crystal	system	theory	remark	Bader charge of the reacting Y atom at the transition state [e]	Bader charge of the reacting O atom at the transition state [e]	Bader charge of the reacting C atom at the transition state [e]	Bader charge of the reacting F atom at the transition state [e]
clean bixbyite Y2O3(111)	ligand transfer O* + COF2 → O-COF* + F*, which hands F to a top Y atom (originally bonded to 5 O), 1.94 nm² supercell	r²SCAN+rVV10	the saddle covers only a later part of the step	2.22	-1.36	2.35	-0.82